With r²SCAN+U+rVV10, we obtain for Rb2NiCl7 (C2/c) an energy above hull (E_hull) of 106 meV atom⁻¹ and a D_calc of 2.88 g/cm3.

With r²SCAN+U, we obtain for Cr2W3O12 (R-3) an energy above hull (E_hull) of 45 meV atom⁻¹ and a D_calc of 4.86 g/cm3.